First-principles data

| formula | symmetry | case | functional | mean outward shift of the defect site's first shell of neighbours [Å] | largest shift of a host atom [Å] |
|---|---|---|---|---|---|
| In₂Al₂P₃Bi | Pm, #6 | point defect Al_In (q = 0) (next to 1 Bi and 3 P), 32-atom cell | DFT-r2SCAN | -0.146 | 0.161 |
| La2Ir2I | P63/mmc, no. 194 | neutral antisite Ir on the I sublattice, 30-atom cell | DFT-PBE | -0.353 | 0.405 |
| Li2Be2GeS | P4mm | neutral Be-on-Ge antisite, 24-atom cell | DFT-PBE | -0.080 | 0.097 |
| RhCoAl2 | P4/mmm | neutral Al vacancy, 32-atom cell | DFT-PBE | -0.017 | 0.074 |
| Ba₂SrTi₃O₉ | P4mm, #99 | point defect V_Ba (q = 0) (site 2 of 2), 30-atom cell | DFT-PBEsol | 0.023 | 0.128 |
| HfSiO4 | F-43m | neutral Hf vacancy, 24-atom cell | DFT-PBEsol | 0.173 | 0.820 |
| ordered ZnSe₀.₅Te₀.₅ | P3m1, #156 | point defect V_Zn (q = 0) (site 5 of 6), 36-atom cell | DFT-PBE | -0.195 | 0.212 |
| Hf₃CN₂ | P3̄m1, #164 | point defect V_Hf (q = 0) (next to 3 C and 3 N), under +0.8% of biaxial strain in the (0001) plane ({111} on the underlying cubic axes), 24-atom cell | DFT-PBE | 0.100 | 0.127 |
| ordered GaAs₀.₂₅P₀.₇₅ | P4̄3m, #215 | point defect V_As (q = 0), 32-atom cell | DFT-PBE | -0.224 | 0.224 |
| InAl₂Sb₃ | P3m1, #156 | point defect In_Sb (q = 0) (next to 3 Al and 1 In), 24-atom cell | DFT-PBEsol | 0.000 | 0.114 |
| CdZn₂O₃ | P6₃mc, #186 | point defect V_O (q = 0) (next to 3 Cd and 1 Zn), 48-atom cell | DFT-r2SCAN | -0.191 | 0.286 |
| zinc blende copper monoiodide | - | point defect V_I (q = 0), 32-atom cell | DFT-r2SCAN | 2.381 | 2.381 |